Calculated properties

At the r2SCAN+rVV10 level, AlBNP (space group P3m1) shows a volume of 10.7 Å³ per atom.
At the DFT (r2SCAN) level, monoclinic CaBiTe2Br (space group C2/m, #12) shows a density of 5.257 g/cm³, a mean distance to the nearest neighbour of 2.957 Å, a lattice constant a of 15.04 Å, a lattice constant b of 4.377 Å, a lattice constant c of 11.27 Å and a β of the conventional cell of 95.62 °.
At the PET-OMat-S (machine-learned potential) level, tetragonal CrSn2O6 (space group P42/mnm, #136) shows an elastic constant C44 of 60.04 GPa and a Poisson's ratio (Hill average) of 0.354.
At the MACE-MPA-0 (machine-learned potential) level, tetragonal Ir6CoSi7 (space group P4/mmm, #123) (remark: without LO-TO splitting) shows a highest zone-center phonon frequency of 389 cm⁻¹.
At the r2SCAN+rVV10 level, In2GaAs3 (space group I4/mmm) shows a formation energy of -0.10 eV per atom.
At the PET-OMat-S+D3(BJ) (machine-learned potential) level, InAl3As4 (space group Pc) shows a volume of 24.1 Å³ per atom.
According to PET-MAD-S 1.6 (machine-learned potential), orthorhombic Sr4Hg3Ga (space group Pmm2, #25) has a formation energy of -0.52 eV per atom.
At the hybrid DFT (HSE06) level, tetragonal AgAlSiSe4 (space group I-4, #82) shows a volume of 24.9 Å³ per atom.
According to DFT (r2SCAN), tetragonal Hf2CrZn (space group P4/mmm, #123) has a density of 11.45 g/cm³, a mean distance to the nearest neighbour of 2.786 Å, a lattice constant a of 3.259 Å, a lattice constant c of 6.480 Å and a mean distance from the Hf site to its 14 nearest neighbours of 3.004 Å.
At the DFT (r2SCAN) level, tetragonal HgGaSe2 (space group I4/mcm, #140) (at a pressure of 2 GPa) shows a lattice constant a of 7.826 Å, a lattice constant c of 6.114 Å, a density of 7.598 g/cm³, a mean distance to the nearest neighbour of 2.576 Å, a shortest distance from Hg to its first shell of neighbours of 3.057 Å and a longest distance from Hg to its first shell of neighbours of 3.286 Å.
According to DFT (r2SCAN), orthorhombic ordered Ga0.25Al0.75P (space group Amm2, #38) has a hole mass (harmonic mean over directions) of 0.322 m_e.
At the BEEF-vdW level, tetragonal LaBi2O4I (space group P4/mmm, #123) shows a formation energy of -2.01 eV per atom.